Simulation summary

| compound | method | remark | result |
|---|---|---|---|
| amorphous Sn_1Zn_1O_x | r2SCAN | a learned potential made the glass; not checked against measurements | fraction of Sn atoms with coordination number 5 23 %; fraction of Sn atoms with coordination number 6 75 %; fraction of Sn atoms with coordination number 7 2 % |
| amorphous In-Ga-Sn-Zn oxide (In:Ga:Sn:Zn = 2:1:1:2) | r2SCAN | a learned potential made the glass; not checked against measurements | fraction of Sn atoms with coordination number 5 15 %; fraction of Sn atoms with coordination number 6 85 % |